Computed values

1. InTi3N (space group Pm-3m): r2SCAN+rVV10 ρ 6.18 g/cm3, energy relative to competing phases 27 meV per atom, atomisation energy per atom 5.45 eV per atom, electronic density of states at the Fermi level N(EF) 0.45 per eV per atom [observed: density 6.15 g/cm³ (cubic, X-ray density)]
2. Pt2Ba7Na3 (space group Cmmm): r2SCAN ρ 3.87 g/cm3, energy relative to competing phases 9 meV per atom, atomisation energy per atom 2.79 eV per atom, electronic density of states at the Fermi level N(EF) 0.69 per eV per atom
3. Ca5Ni2Sb (space group I4/mcm): PBEsol ρ 3.50 g/cm3, energy relative to competing phases 38 meV per atom, electronic density of states at the Fermi level N(EF) 0.65 per eV per atom
4. LaNbN2 (space group Pnma): r2SCAN ρ 7.64 g/cm3, energy relative to competing phases 9 meV per atom, atomisation energy per atom 6.43 eV per atom, electronic density of states at the Fermi level N(EF) 0.30 per eV per atom
5. K2TiO3 (space group Cmcm): r2SCAN ρ 3.04 g/cm3, energy relative to competing phases -49 meV per atom, atomisation energy per atom 5.14 eV per atom [observed: density 3.1 g/cm³ (orthorhombic, 298 K)]
6. In6Sr (space group P4/nbm): r2SCAN+rVV10 ρ 6.66 g/cm3, energy relative to competing phases -7 meV per atom, atomisation energy per atom 2.84 eV per atom, electronic density of states at the Fermi level N(EF) 0.37 per eV per atom
7. PtSe (space group P42/mmc): r2SCAN+rVV10 ρ 10.66 g/cm3, atomisation energy per atom 4.75 eV per atom
8. Ti5Ta (space group P-62m): r2SCAN ρ 6.65 g/cm3, energy relative to competing phases 73 meV per atom, atomisation energy per atom 5.16 eV per atom, electronic density of states at the Fermi level N(EF) 1.36 per eV per atom
9. Ir13Fe4Nd2 (space group R3m): r2SCAN ρ 16.76 g/cm3, energy relative to competing phases 80 meV per atom, electronic density of states at the Fermi level N(EF) 0.95 per eV per atom
10. MnFeTi2O6 (space group P1): r2SCAN ρ 4.75 g/cm3, energy relative to competing phases 20 meV per atom, atomisation energy per atom 6.11 eV per atom
11. VAlO4 (space group P-1): r2SCAN ρ 3.33 g/cm3, energy relative to competing phases -34 meV per atom, atomisation energy per atom 6.13 eV per atom
12. AlPt2Te6 (space group P-31m): r2SCAN+D4 ρ 8.20 g/cm3, energy relative to competing phases 36 meV per atom, electronic density of states at the Fermi level N(EF) 0.46 per eV per atom
13. PuI3 (space group Cmcm): r2SCAN+rVV10 ρ 6.93 g/cm3, energy relative to competing phases -125 meV per atom, atomisation energy per atom 3.44 eV per atom [observed: density 6.9 g/cm³ (orthorhombic, PuBr3 type)]
14. AuGeTe (space group P-3m1): r2SCAN+rVV10 ρ 8.94 g/cm3, energy relative to competing phases 133 meV per atom, atomisation energy per atom 3.38 eV per atom, electronic density of states at the Fermi level N(EF) 0.46 per eV per atom
15. Nd5GaBi3 (space group P63/mcm): r2SCAN+rVV10 ρ 8.95 g/cm3, energy relative to competing phases 6 meV per atom, electronic density of states at the Fermi level N(EF) 0.66 per eV per atom
16. IrDyGe (space group Pnma): r2SCAN ρ 12.76 g/cm3, energy relative to competing phases -34 meV per atom, electronic density of states at the Fermi level N(EF) 0.32 per eV per atom